compound	space group	theory	atomic volume [Å³/atom]
RbSrF3	Pnma	DFT-r2SCAN	20